Simulation summary

O dangling bond (backed by two Hf) with Cl in place of the O near the interface of amorphous HfO2 on monolayer WSe2, z = 1.1 Å into amorphous HfO2, with z = 0 at interface 1; HSE06+D3(BJ) (remark: one site in one model); net spin magnetic moment in charge state 0 0.00 μ_B; shortest interatomic distance from the Cl atom to a bonded neighbour, Hf, charge state 0 2.473 Å; IAO partial charge on Cl (charge state 0) -0.31 e
ZrMoP (P-62m), r2SCAN structure; r²SCAN + Boltzmann transport with a constant mean free path (remark: not checked against measurements); three-axis average of the transverse orbital MR at a field-mean free path product of 100 T nm 3.4 %; three-axis average of the transverse orbital MR at a field-mean free path product of 1000 T nm 76 %; longitudinal orbital MR ratio [ρ(B) − ρ(0)]/ρ(0) at Bℓ = 100 T nm, three-axis mean 1.8 %; longitudinal orbital MR ratio [ρ(B) − ρ(0)]/ρ(0) at Bℓ = 1000 T nm, three-axis mean 33 %
an O vacancy in a stack of amorphous SiO2 between W(110) electrodes with 1.8 more O per nm², 3.9 Å from the electrode's outer plane at interface 1, in the amorphous SiO2, at a site bonded to 2 Si, 8.8×10¹³ per cm²; r2SCAN (remark: one site in one model; only its sign was checked against measurements); electron barrier shift (positive for an increase in effective work function) -0.07 eV
H_Se point defect in suspended monolayer 2H-WSe2; HSE06 (remark: the spin is unsure; such sites, shapes and spins missed their lab check); total spin moment, charge state -1 2 μ_B
amorphous SiO2 surface with OH at an areal density of 4.1 nm⁻², C atom (in C7H6O; bonded to H and 2 C; one of 5 alike) of reacted benzaldehyde (inserted into a surface Si-O bond), θ = 0.69 nm⁻²; HSE06 ΔSCF on r²SCAN+rVV10 geometries (remark: its lab check passed, but had no case like this; one small patch, and a learned potential made the glass; the surface is metastable, as it has a lower form; other products may be lower); C 1s binding energy (referenced to the vacuum level of the adsorbate-free surface, calibrated to one measured line) 290.22 eV
Mo2N (I4_1/amd, No. 141), interstitial manganese diffusion; optB86b-vdW on r²SCAN geometries (remark: not checked against measurements; the host's order may not be its lowest; the perfect host can distort, which makes this less sure; a lower, rearranged form of the interstitial may be missing; a lower path may be missing); 3D migration barrier 0.51 eV; solution energy at the highest saddle point, relative to bulk Mn 4.28 eV
AlH(CH3)2/IrAl(110) with mixed Al/Ir termination; detailed balance with unit sticking on RPBE//rev-vdW-DF2 (remark: the same calculation in rev-vdW-DF2 missed its lab check on binding energies; a bond is so stretched that an adsorbate may be little more than its pieces); log10 k_des (s⁻¹) at 200 °C -5.0; log10 k_des (s⁻¹) at 300 °C -1.2; log10 k_des (s⁻¹) at 400 °C 1.4
adsorbed CHC layer on the Si-terminated (210) surface of HfSi (lattice constants b < c < a), supercell area of 1.07 nm²; optB88-vdW//rev-vdW-DF2 (remark: not checked against measurements); average formation energy per adsorbate with respect to CH4 and H2 gases, 0.9 adsorbates/nm² 2.89 eV; average formation energy per adsorbate with respect to CH4 and H2 gases, 1.9 adsorbates/nm² 2.91 eV; average formation energy per adsorbate with respect to CH4 and H2 gases, 2.8 adsorbates/nm² 2.88 eV; average formation energy per adsorbate with respect to CH4 and H2 gases, 3.7 adsorbates/nm² 2.91 eV; average formation energy per adsorbate with respect to CH4 and H2 gases, 4.7 adsorbates/nm² 3.05 eV; average formation energy per adsorbate with respect to CH4 and H2 gases, 5.6 adsorbates/nm² 3.11 eV
layered hexagonal AlN with Zr donors on 6.25% of the cation sublattice and compensating metal-site vacancies on 2.08% of it, flat layers imposed, unstressed, disorder represented by a single Al44Zr3N48 quasirandom cell; PBEsol (remark: not checked against measurements); a 3.335 Å; lattice constant c 4.183 Å
elementary step CH3CH(CH)NCHCNC(CH2)CH2* + * → CH3CH(C)NCHCNC(CH2)CH2* + H* on Ni(111); harmonic transition-state theory on rev-vdW-DF2 (remark: this method missed its lab check on barriers); 200 °C forward rate constant, log10(k/s⁻¹) 8.1; 300 °C forward rate constant, log10(k/s⁻¹) 9.0; 400 °C forward rate constant, log10(k/s⁻¹) 9.6; log₁₀(k_−1/s⁻¹), reverse step, per site with θ = 1 for each reacting adsorbate, T = 300 °C 7.2
elementary step CHCHCCHCHO* + * → CHCHCCHCO* + H* on Cu(111); RPBE//rev-vdW-DF2 (remark: not checked against measurements); ΔE of reaction with adsorbates at infinite separation 0.52 eV
amorphous InGaZnO4 (cooled at 270 K/ps), O atom (bonded to 3 In; 2.94 Å from the defect) at an O vacancy (charge +2; the missing O was bonded to 1 In, 1 Ga and 1 Zn; nearest metals Zn at 2.0 Å, In at 2.3 Å, Ga at 2.5 Å, Zn at 3.1 Å and In at 3.3 Å); r2SCAN (remark: not checked against measurements; a learned potential made the glass; without the cell's charged background, about 0.2 eV higher per unit of positive charge; with the core hole its sign may differ); initial-state O 1s core-level binding energy shift relative to the O average in the defect-free film -0.27 eV; initial-state O 1s core-level shift (CLS) from the same atom's binding energy in the pristine structure 0.12 eV